{"formula": "rhombohedral CaCdSe2", "sg": "R-3m", "xc": "r2SCAN+rVV10", "bulk modulus B0 [GPa]": 63}